## thin melt-quenched SiOCH film on fcc Rh(100), layer with 47 atoms nm⁻², mean of 2 structures, cell cross-section 116 Å²
r2SCAN + Boltzmann transport results
remark: this method missed its lab check; a learned potential made the layer
diffusivity of surface scattering, 1 - p (0 if perfectly specular): 0.772
(ρ<sub>film</sub> − ρ<sub>0</sub>)·t/2 for a thick film with two identical surfaces: 5.14 μΩ cm nm

## face-centred cubic rhodium (100) with 7.8 × 10¹⁸ hydrogen atoms per m², deposited randomly and annealed, sample-averaged (N = 2), 116 Å² surface area per cell
LAK + Boltzmann transport results
remark: the same calculation in r2SCAN missed its lab check
diffusivity of surface scattering, 1 - p (0 if perfectly specular): 0.495
(ρ<sub>film</sub> − ρ<sub>0</sub>)·t/2 for a thick film with two identical surfaces: 3.27 μΩ cm nm